DFT results

According to PET-MAD-S 1.6 (machine-learned potential), TiHfGe₂ (Pmma, no. 51) has a G_Hill of 36.71 GPa, an E_VRH of 99.49 GPa, a Poisson's ratio (Hill) of 0.355, a longitudinal wave speed cL in a polycrystal of 4.264 km s⁻¹, a polycrystalline transverse sound velocity of 2.022 km s⁻¹ and a Debye temperature from elastic constants of 262.5 K.
According to GGA-PBEsol, Ga₂In₂N₃As (Pmm2, no. 25) (+1% biaxial strain in the (100) plane) has a V/N of 16.0 Å³ per atom.
According to GGA-PBEsol, TiCrTaC (P3̄m1, no. 164) (at 15 GPa) has a density of states within about 0.2 eV of the Fermi energy of 0.935 states/eV per atom.
At the PET-OMat-S+D3(BJ) (machine-learned potential) level, ZnCd₄S₂Se₃ (Imm2, no. 44) shows an E_form of -0.62 eV per atom.
At the PET-OMat-S (machine-learned potential) level, Ce3ZrO8 (C2/m) (+0.75% biaxial strain in the (100) plane) shows an E_strained − E_unstrained of 0.944 meV per atom and an average in-plane normal stress (+ tensile, − compressive) of 1.561 GPa.
According to GGA-PBE, cubic K2SiF6 (Fm-3m) (+3% biaxial strain in the (001) plane, other dimensions held) has a static k value of 8.5.
At the DFT-LDA level, LiBiO3 (R-3) (on the lattice of LiNbO3) shows a CBM effective mass of 0.37 m0.
According to WC, Cd₂STe (R3̄m, no. 166) has a density of states within about 0.2 eV of the Fermi energy of 0.254 states/eV per atom and a mean Fermi velocity ⟨vF⟩ of 5.347 10⁵ m/s.
According to GGA-PBE, PbCdPt (P4̄2m, no. 111) has a density of states within about 0.4 eV of the Fermi energy of 0.442 states/eV per atom.
At the GGA-PBEsol level, AlCuCo (Imma, no. 74) shows a density of states within about 0.2 eV of the Fermi energy of 0.594 states/eV per atom, a spin polarisation near the Fermi level of -24.83 % and a largest local magnetic moment (spin contribution) of 1.042 μB.
At the GLLB-SC level, Ti₂ZrBa₃O₉ (Cmm2, no. 35) (at 10 GPa) (remark: doubtful) shows a harmonic average of the effective mass of holes over crystal directions of 1.692 m0.
According to GGA-PBE, ScInN₂ (P3m1, no. 156) (P3m1 order with 38% unlike pairs) (remark: doubtful: it includes the strain energy of another functional's geometry) has a relative energy vs. the P3m1 ordering with 25% heteroatomic pairs of 4.110 meV per atom.
At the EAM (force field) level, FePt2Ni (P2/m) shows a compression modulus of 208 GPa.
According to LAK, SnTiBa₂O₆ (Fm3̄m, no. 225) (remark: doubtful) has a CBM effective mass of 0.83 m0.
According to GGA-PBEsol, NbWTa (P3m1, no. 156) has a density of states within about 0.2 eV of the Fermi energy of 0.987 states/eV per atom and a mean Fermi velocity ⟨vF⟩ of 4.945 10⁵ m/s.
At the GFN1-xTB (tight binding) level, Ni₆ZrSi₆ (P6/mmm, no. 191) (-0.75% uniaxial strain along [0001]) shows an E_strained − E_unstrained of 0.320 meV per atom and a uniaxial stress σ (positive in tension) of -1.435 GPa.